DFT results

Within PBEsol, intermetallic Ti3Ru5 (space group Im-3m, no. 229) is found to have an electronic DOS in a window of about ±0.2 eV centered on the Fermi energy of 0.943 states/eV per atom, a spin polarisation near the Fermi level of -14.19 % and a maximum local spin moment of 0.851 μB.
Within PBE, As2GaIn2Sb (space group P3m1, no. 156) (-0.8% strain applied along the [0001] axis) is found to have an electronic DOS in a window of about ±0.2 eV centered on the Fermi energy of 0.068 states/eV per atom.
CaF2-type cobalt disilicide ((110) in-plane biaxial strain of -2.25%) was studied in vdW-DF2, where its electronic DOS in a window of about ±0.2 eV centered on the Fermi energy equals 0.382 states/eV per atom, its average Fermi velocity equals 6.795 10⁵ m/s, its strain-induced change in total energy equals 11.76 meV/atom and its ⟨σ_∥⟩ (tension positive) equals -6.335 GPa.
intermetallic GaPt7 (space group Fm-3m, no. 225) was studied in PBE, where its electronic DOS in a window of about ±0.2 eV centered on the Fermi energy equals 1.123 states/eV per atom.
ordered In0.4Al0.6P0.2Sb0.8 (space group R3m, no. 160) was studied in PW91 (remark: doubtful), where its electronic DOS in a window of about ±0.2 eV centered on the Fermi energy equals 0.036 states/eV per atom.
BN2Sc (space group P-6m2, no. 187) was studied in rev-vdW-DF2 (remark: doubtful), where its electronic DOS in a window of about ±0.2 eV centered on the Fermi energy equals 0.227 states/eV per atom.
intermetallic Sm2YCdZn4 (space group R-3m, no. 166) (-3% strain applied along the [0001] axis) was studied in LDA, where its electronic DOS in a window of about ±0.2 eV centered on the Fermi energy equals 2.386 states/eV per atom, its spin polarisation near the Fermi level equals 76.83 %, its maximum local spin moment equals 5.445 μB, its strain-induced change in total energy equals 6.710 meV/atom and its uniaxial stress (tension positive) equals -3.734 GPa.
Within SCAN, intermetallic W2Al3 (space group Fmmm, no. 69) is found to have an electronic DOS in a window of about ±0.2 eV centered on the Fermi energy of 0.458 states/eV per atom.
intermetallic Fe2CoMn (space group Cmcm, no. 63) was studied in LDA, where its electronic DOS in a window of about ±0.2 eV centered on the Fermi energy equals 0.998 states/eV per atom.
intermetallic RhCuAl2 (space group P4/mmm, no. 123) was studied in r2SCAN, where its electronic DOS in a window of about ±0.2 eV centered on the Fermi energy equals 0.279 states/eV per atom and its average Fermi velocity equals 7.399 10⁵ m/s.
Within PBEsol, barium cadmium antimonide (BaCd2Sb2) (space group P-3m1, no. 164) (remark: doubtful) is found to have an electronic DOS in a window of about ±0.2 eV centered on the Fermi energy of 0.045 states/eV per atom.
Within PBEsol+D3(BJ), cupric sulfide (CuS) (space group P4_2/mmc, no. 131) ((001) in-plane biaxial strain of +3%) is found to have an electronic DOS in a window of about ±0.2 eV centered on the Fermi energy of 0.381 states/eV per atom and an average Fermi velocity of 6.463 10⁵ m/s.
orthorhombic nickel monosilicide (space group Pnma, no. 62) (+2.25% shear deformation between [010] and [100]) was studied in WC, where its electronic DOS in a window of about ±0.2 eV centered on the Fermi energy equals 0.255 states/eV per atom.
intermetallic MgAg2In (space group Fm-3m, no. 225) was studied in r2SCAN, where its electronic DOS in a window of about ±0.2 eV centered on the Fermi energy equals 0.195 states/eV per atom and its average Fermi velocity equals 14.94 10⁵ m/s.
Within PBE, tantalum molybdenum telluride (TaMoTe4) (space group P-6m2, no. 187) ((0001) in-plane biaxial strain of -1.2%) is found to have an electronic DOS in a window of about ±0.2 eV centered on the Fermi energy of 0.567 states/eV per atom.
A freestanding sheet of Br2CoO2Ti (uniaxial ΔL/L_0 = -1% along the in-plane direction orthogonal to a shortest lattice vector) was studied in PBEsol (remark: doubtful), where its electronic DOS in a window of about ±0.2 eV centered on the Fermi energy equals 0.357 states/eV per atom and its spin polarisation near the Fermi level equals -83.72 %.
Within PBE, niobium vanadium silicide (NbV2Si6) (space group C222, no. 21) is found to have an electronic DOS in a window of about ±0.2 eV centered on the Fermi energy of 0.482 states/eV per atom.
Within PBE+D3(BJ), ruthenium disulphide (RuS2) (space group P-3m1, no. 164) is found to have an electronic DOS in a window of about ±0.2 eV centered on the Fermi energy of 1.180 states/eV per atom, an average Fermi velocity of 2.460 10⁵ m/s, a spin polarisation near the Fermi level of -15.41 %, a maximum local spin moment of 0.347 μB and a ΔE relative to the pyrite structure of 443.0 meV/atom.
In the lab, MnPt (ordered) shows an ordered moment of 4.3 μB (for Mn, neutron diffraction). Within PBEsol, B2 MnPt (remark: not the ground state) is found to have an electronic DOS in a window of about ±0.2 eV centered on the Fermi energy of 0.612 states/eV per atom, an average Fermi velocity of 5.629 10⁵ m/s, a spin polarisation near the Fermi level of -40.70 %, a maximum local spin moment of 3.840 μB and a total-energy difference E − E_P4/mmm of 32.12 meV/atom.
Within PBE, intermetallic Mo4CoNi (space group R-3m, no. 166) (at 6 GPa) is found to have an electronic DOS in a window of about ±0.2 eV centered on the Fermi energy of 1.250 states/eV per atom and a maximum local spin moment of 0.000 μB.
ordered Ga0.5Al0.5 (space group Pm-3m, no. 221) was studied in LAK, where its electronic DOS in a window of about ±0.2 eV centered on the Fermi energy equals 0.400 states/eV per atom.
ordered Ta0.25Nb0.75N (space group Cmmm, no. 65) was studied in r²SCAN+rVV10, where its electronic DOS in a window of about ±0.2 eV centered on the Fermi energy equals 0.449 states/eV per atom.
Within optB88-vdW, hexagonal close-packed iridium is found to have an electronic DOS in a window of about ±0.2 eV centered on the Fermi energy of 1.252 states/eV per atom and a structural energy difference ΔE relative to the fcc phase of 71.69 meV/atom.
Within r2SCAN, zirconium molybdenum nitride (ZrMoN2) (space group R-3m, no. 166) is found to have an electronic DOS in a window of about ±0.2 eV centered on the Fermi energy of 0.508 states/eV per atom and an average Fermi velocity of 4.903 10⁵ m/s.